Simulation summary

crystal & space group & system & functional & result \\
\hline
HfSn2 & I4/mmm & - & r2SCAN & theoretical density 10.20 g cm⁻³; mean distance to the closest neighbouring atom 3.074 Å; lattice parameter a 3.740 Å; unit cell dimension c 9.679 Å; average of the 10 shortest interatomic distances from the Hf site 3.114 Å \\
In3Ga3AlP7 & R3m & - & r2SCAN & lowest optical-branch frequency at the BZ center (negative for an imaginary mode) 36.06 cm-1 \\
Fr2AgAsCl6 & Fm-3m & (001) in-plane biaxial strain of +1.2% & PBEsol & static k value 15.7 \\
antiperovskite Sr3SnO & Pm-3m & - & r2SCAN & average volume per atom 27.3 Å3/atom \\
RbCdInF6 & P312 & - & PBEsol & electron effective mass m* 0.62 m₀ \\
Pt5Cd & P4/mmm & - & MACE-MPA-0 (machine-learned potential) & elastic stiffness coefficient c44 74.53 GPa; VRH Poisson's ratio 0.377; polycrystalline P-wave velocity 3.908 km s⁻¹; isotropic aggregate VS 1.738 km s⁻¹; Debye temperature ΘD from the average sound velocity 230.7 K \\
chalcopyrite silver indium diselenide & I-42d & - & SevenNet-0 (machine-learned potential) & ω_max(Γ) of the simulation cell 185.8 cm-1 \\
AlTlP2 & I-42d & - & PET-MAD-S 1.6 (machine-learned potential) & lowest optical-branch frequency at the BZ center (negative for an imaginary mode) 51.75 cm-1 \\